Calculations on the (100) AlNi4Zr5 surface in No. 83 (Zr termination above Ni and, on the other side, Ni termination above Zr) with DFT-r2SCAN yield an average surface energy of 2.13 J/m² and an average isotropic surface stress (positive = tensile) of 1.7 N/m.
With r2SCAN+rVV10, we obtain for Si in dilute solid solution in Nb3Te4 in No. 176 (remark: it replaces Te) an enthalpy of dissolution per solute atom at saturation of 2.24 eV and a relaxation volume ΔV_rel of -11.9 Å³ per solute atom.
With r2SCAN with HSE06 band edges, we obtain for Zr incorporated on the Nd sublattice in neodymium oxychloride in No. 129 a photoluminescence linewidth at 300 K for recombination of a valence-band hole with the defect in charge state 0 of 0.55 eV.
With DFT-HSE06, we obtain for Ge on Ga's site in α-Ga4GeO8 in C2/m (site 4i at 0.46 0 0.28) a transition level (+1/-1) above E_v of 3.91 eV and a transition level (+1/-1) below E_c of 0.36 eV.
Calculations on the (111) half-Heusler NiSbTb surface (Sb termination above Ni) with DFT-r2SCAN yield a work function Φ of 5.1 eV.
Calculations on the (110) surface of HfZrO4 in I41md (ending in 2 O over HfZr) with DFT-r2SCAN yield an E_surf of 1.4 J/m².
With r2SCAN with HSE06 band edges, we obtain for a Zn vacancy in GeP4SiZn2 in No. 82 (direct coordinates 0 0.5 0.25, Wyckoff symbol 2c) (remark: further charges may be stable) a transition level (+2/-2) above E_v of 0.44 eV and a transition level (+2/-2) below E_c of 1.45 eV.
With r2SCAN+rVV10 with HSE06 band edges, we obtain for Zr incorporated on the Sc sublattice in InScSe2 in No. 160 a donor level (+1/0) above E_v of 0.39 eV and a donor level (+1/0) below E_c of 0.00 eV.
Calculations on Sr_i migration in strontium subnitride in No. 166 (path: the easiest) with r2SCAN+rVV10 on a learned potential's paths yield a migration barrier of 0.42 eV.
Calculations on the (010) dimolybdenum nitride surface in No. 59 (Mo2N termination above Mo2N) with DFT-r2SCAN yield a work function Φ of 3.8 eV. In the lab, Mo2N (phase not stated) shows a work function of 5.33 eV.
Calculations on the (010) ClO8Si2Y3 surface in No. 62 (half a plane of YCl termination above O) with DFT-r2SCAN yield a shift of the outer Y atoms toward the vacuum, relative to the slab midplane of -0.38 Å and a shift of the outer Cl atoms toward the vacuum, relative to the slab midplane of 0.84 Å.
Calculations on a substitutionally disordered alloy of Zr0.5Ti0.5N in No. 225 with DFT-r2SCAN yield an average Zr–N bond length of 2.25 Å and an average Ti–N bond length of 2.18 Å.
Calculations on the (110) surface of TiRuGe in Ima2 (ending in Ru over Ti and, on the other side, ending in Ti over RuGe) with DFT-r2SCAN yield an average surface energy of 2.08 J/m² and an average isotropic surface stress (positive = tensile) of -0.9 N/m.
With r2SCAN+U, we obtain for the (10-1) surface of Ca2CrHfO6 in P21/c (ending in O over O and O) a shift of the outer O atoms toward the vacuum, relative to the slab midplane of -0.26 Å.
With r2SCAN+rVV10 with HSE06 band edges, we obtain for a Ba vacancy in BaIn2Se4 in No. 70 (Wyckoff position 8b at (0.12, 0.12, 0.62)) a PL FWHM (300 K, electron capture, initial charge -1) of 0.34 eV.
Calculations on the (101) surface of SrCaO2 in I41/amd (ending in SrO over CaO, from the bulk band edges) with DFT-r2SCAN yield an electron affinity χ of -0.4 eV.